DFT results

PBEsol+DMFT at 600 K run on CoAs2O6 in P-31m finished: relative contribution of one type of magnetic ion to the states at the poorer band edge (DMFT) = 0.00 %
PBEsol+DMFT at 600 K run on CoMgO2 in P4/mmm, double counting: following, bands: pbesol, kelvin: 600 finished: relative contribution of one type of magnetic ion to the states at the poorer band edge (DMFT) = 85 %